Ti4RuPd in #123 (-2% biaxial strain parallel to (001)) was studied in HISS, where its strain energy Es equals 10.14 meV per atom and its direction-averaged in-plane stress σip (positive for tension) equals -5.347 GPa. ordered Sc0.5Al0.5N in #141 (+0.75% biaxial strain parallel to (001)) was studied in optPBE-vdW, where its strain energy Es equals 1.189 meV per atom and its direction-averaged in-plane stress σip (positive for tension) equals 2.614 GPa. Within DFT (LDA), Hg2Zn4S5Se in #160 (+1% biaxial strain parallel to (0001)) is found to have a strain energy Es of 1.623 meV per atom and a direction-averaged in-plane stress σip (positive for tension) of 1.220 GPa. YRuCu in #74 (-1% biaxial strain parallel to (001)) was studied in PET-OMat-S (machine-learned potential), where its strain energy Es equals 1.773 meV per atom and its direction-averaged in-plane stress σip (positive for tension) equals -1.675 GPa. Within DFT-r2SCAN, GeSi5C5Sn in #156 (+1.6% biaxial strain parallel to (0001)) (remark: doubtful) is found to have a strain energy Es of 7.850 meV per atom. SrLi2GeS2Se2 in #5 (+1% biaxial strain parallel to (001)) was studied in rev-vdW-DF2, where its strain energy Es equals 1.159 meV per atom and its direction-averaged in-plane stress σip (positive for tension) equals 0.805 GPa. Within DFT-PBEsol, beta-cristobalite silicon dioxide in #122 (+1% [100] uniaxial strain) is found to have a strain energy Es of 0.206 meV per atom and a σ (uniaxial, tension positive) of 0.598 GPa. Within DFT-r2SCAN, bromellite (beryllia) (uniaxial strain ∥ [11-20]: +2%, transverse dimensions constant) is found to have a strain energy Es of 3.454 meV per atom and a σ (uniaxial, tension positive) of 8.534 GPa.